Simulation summary

When Nb on C's site in Si2CN4 in Aea2 is calculated with G₀W₀@r2SCAN + r2SCAN relaxation energies (remark: less sure for a partly filled d or f shell; the carriers may be the host's own; a charge may not be stable; the host's gap may be too narrow; not converged with the cell's size; not checked against measurements), the (2-/-) defect level above the top of the valence band is 5.23 eV.
We ran r2SCAN with HSE06 band edges on a platinum dopant on an aluminum site (PtAl) in ordered In0.25Al0.75P in P-43m (chemically ordered alloy) (remark: spin-orbit coupling matters here, and is left out; less sure for a partly filled d or f shell; a charge may not be stable; the host's gap may be too narrow) and found that its (+/2+) defect level above the top of the valence band is 0.10 eV and its (+/2+) defect level below the bottom of the conduction band is 2.30 eV.
We ran r2SCAN+rVV10 with HSE06 band edges on interstitial Zn in zinc-blende CdTe in F-43m (remark: a lower state may be missing; spin-orbit coupling matters here, and is left out) and found that its (0/2+) defect level above the top of the valence band is 1.17 eV and its (0/2+) defect level below the bottom of the conduction band is 0.41 eV.
When the titanium-carbon pair (TiSi–CSi) in beta-Si3N4 (total spin moment of 0 μB in the -2 charge state and 1 μB in the -3 charge state, with a metastable structure in the -3 charge state) is calculated with r2SCAN meta-GGA (remark: the spin is unsure; this method missed its lab check), the (3-/2-) defect level above the top of the valence band is 4.56 eV and the (3-/2-) defect level below the bottom of the conduction band is 0.43 eV.
We ran HISS on a silver dopant on a silicon site (AgSi) in quartz (SiO2) in P3221 (total spin moment of 1 μB in the -2 charge state and 0 μB in the -3 charge state, with a metastable structure in the -3 charge state) (remark: an unsure charge correction; this method missed its lab check) and found that its (3-/2-) defect level above the top of the valence band is 7.04 eV and its (3-/2-) defect level below the bottom of the conduction band is 1.94 eV.
We ran r2SCAN+rVV10 with HSE06 band edges on interstitial Si in rhombohedral Bi2Te3 in R-3m (remark: a lower state may be missing; spin-orbit coupling matters here, and is left out; this method missed its lab check) and found that its (2+/4+) defect level above the top of the valence band is 0.32 eV and its (2+/4+) defect level below the bottom of the conduction band is 0.53 eV.
When the vacancy-silver pair (VZn–AgZn) in ZnO (spin-polarized, total moment 1 μB at charge state -2 and 0 μB at charge state -3) is calculated with HISS (remark: the pair isn't bound at some charges; an unsure charge correction; this method missed its lab check), the (3-/2-) defect level above the top of the valence band is 2.73 eV and the (3-/2-) defect level below the bottom of the conduction band is 0.73 eV.
When a lead dopant on a bismuth site (PbBi) in BiSbTe3 in P2/m (chemically ordered alloy) is calculated with HSE06 + a hydrogenic model with r2SCAN's band mass (remark: an unsure finite-size correction; spin-orbit coupling matters here, and is left out; this method missed its lab check), the (-/0) defect level above the top of the valence band is 0.00 eV and the (-/0) defect level below the bottom of the conduction band is 0.63 eV.
When interstitial nitrogen (N_i) in monoclinic ZrO2 (total spin moment of 1 μB in the +4 charge state and 0 μB in the +3 charge state, with a metastable structure in the +3 charge state) is calculated with HSE06 hybrid DFT (remark: one charge is never the lowest (negative U)), the (3+/4+) defect level above the top of the valence band is 0.85 eV and the (3+/4+) defect level below the bottom of the conduction band is 4.44 eV.
We ran r2SCAN+rVV10 + SOC on Co on Mo's site beside O on S's site in free-standing monolayer 2H-MoS2 (remark: such values missed their lab check) and found that its (0/+) defect level above the top of the valence band is 0.24 eV, its (0/+) defect level below the bottom of the conduction band is 1.48 eV, its Fermi-level position of the +1/0 charge-state transition, with the vacuum level as zero is -5.88 eV, its (-/0) defect level above the top of the valence band is 1.27 eV, its (-/0) defect level below the bottom of the conduction band is 0.46 eV and its Fermi-level position of the 0/-1 charge-state transition, with the vacuum level as zero is -4.85 eV.
When a strontium dopant on an antimony site (SrSb) in rhombohedral Sb2Te3 in R-3m is calculated with r2SCAN+rVV10 with HSE06 band edges + a hydrogenic model with r2SCAN's band mass (remark: an unsure finite-size correction; spin-orbit coupling matters here, and is left out; this method missed its lab check), the (-/0) defect level above the top of the valence band is 0.00 eV and the (-/0) defect level below the bottom of the conduction band is 0.43 eV.
When a gallium-on-phosphorus antisite (GaP) in GaP (spin-polarized, total moment 1 μB at charge state -1 and 0 μB at charge state -2) is calculated with DD-r2SCAN, the (2-/-) defect level above the top of the valence band is 1.24 eV and the (2-/-) defect level below the bottom of the conduction band is 1.12 eV.
We ran r2SCAN meta-GGA on interstitial Pt in α-Al2O3 in R-3c (net spin 1 μB at charge +3 and 0 μB at charge +2) (remark: the same atoms are lower as another defect; this method missed its lab check) and found that its (2+/3+) defect level above the top of the valence band is 2.05 eV and its (2+/3+) defect level below the bottom of the conduction band is 5.10 eV.
When O on C's site next to a vacancy of C in 4H-SiC in P63mc (on the hexagonal site of C and the quasi-cubic site of C, net spin 0 μB at charge 0 and 1 μB at charge -1, in a metastable form at charge 0) is calculated with HSE06 hybrid DFT, the (-/0) defect level above the top of the valence band is 2.97 eV and the (-/0) defect level below the bottom of the conduction band is 0.17 eV.
We ran DD-RSH-CAM on a platinum dopant on a hafnium site (PtHf) in 1T-HfS2 in P-3m1 (remark: spin-orbit coupling matters here, and is left out; less sure for a partly filled d or f shell) and found that its (-/0) defect level above the top of the valence band is 1.78 eV and its (-/0) defect level below the bottom of the conduction band is 0.29 eV.
When Si on Se's site in free-standing monolayer GaSe is calculated with r2SCAN+rVV10 + SOC (remark: such values missed their lab check), the (-/0) defect level above the top of the valence band is 1.60 eV, the (-/0) defect level below the bottom of the conduction band is 0.97 eV, the Fermi-level position of the 0/-1 charge-state transition, with the vacuum level as zero is -4.46 eV, the (2-/-) defect level above the top of the valence band is 2.66 eV, the (2-/-) defect level below the bottom of the conduction band is -0.09 eV and the Fermi-level position of the -1/-2 charge-state transition, with the vacuum level as zero is -3.40 eV.
We ran r2SCAN+rVV10 on Si_Se point defect in suspended monolayer 1T-ZrSe2 (remark: depends on the cell's size; such values missed their lab check) and found that its (0/+) defect level above the top of the valence band is 0.70 eV, its (0/+) defect level below the bottom of the conduction band is 0.15 eV and its Fermi-level position of the +1/0 charge-state transition, with the vacuum level as zero is -5.29 eV.
When Y on Hf's site next to a vacancy of O in HfSiO4 in I41/amd (in its lowest form at each charge) is calculated with r2SCAN meta-GGA (remark: the pair may not be bound; not checked against measurements), the (2-/-) defect level above the top of the valence band is 5.99 eV, the d(E_T − E_V)/dp, -1/-2 level is 14 meV/GPa and the pressure derivative of the (-1/-2) level depth below the conduction-band minimum is 11 meV/GPa.
We ran DD-RSH-CAM on a bromine dopant on a fluorine site (BrF) in rhombohedral YOF (remark: a charge may not be stable; the host's gap may be too wide) and found that its (0/+) defect level above the top of the valence band is 2.23 eV and its (0/+) defect level below the bottom of the conduction band is 6.29 eV.
When a nitrogen dopant on an oxygen site (NO) in anatase TiO2 (total spin moment of 1 μB in the +2 charge state and 0 μB in the +1 charge state, with a metastable structure in the +1 charge state) is calculated with r2SCAN meta-GGA (remark: one charge is never the lowest (negative U); it has rearranged away from the named sites; this method missed its lab check), the (+/2+) defect level above the top of the valence band is 2.05 eV and the (+/2+) defect level below the bottom of the conduction band is 0.47 eV.
We ran DD-PBE0 on r2SCAN geometries on one extra Tl atom in porous carbon-doped silicon oxide (SiCOH) with two methyl groups for each three Si (averaged over cells with only the lowest-energy site of each counted) (remark: not checked against measurements; the glass is a bond-switching model) and found that its (+/2+) defect level above the top of the valence band is 1.69 eV and its (0/+) defect level above the top of the valence band is 7.09 eV.
We ran G₀W₀@r2SCAN + r2SCAN+rVV10 relaxation energies on interstitial tungsten (W_i) in stibnite (Sb2S3) (remark: a lower state may be missing; spin-orbit coupling matters here, and is left out; less sure for a partly filled d or f shell; an unsure finite-size correction; not converged with the cell's size; not checked against measurements) and found that its (5+/6+) defect level above the top of the valence band is 0.85 eV.
We ran HSE06 hybrid DFT on the selenium-aluminum pair (SeSi–AlSi) in Si (spin-polarized, total moment 0 μB at charge state +1 and 1 μB at charge state 0) and found that its (0/+) defect level above the top of the valence band is 0.93 eV and its (0/+) defect level below the bottom of the conduction band is 0.21 eV.
When an interstitial W atom in amorphous hydrogenated silicon nitride, a-SiN:H, containing 20 at.% H (averaged over cells with only the lowest-energy site of each counted) is calculated with DD-PBE0 on r2SCAN geometries (remark: not checked against measurements; the glass is a bond-switching model), the (+/2+) defect level above the top of the valence band is 1.82 eV and the (0/+) defect level above the top of the valence band is 2.70 eV.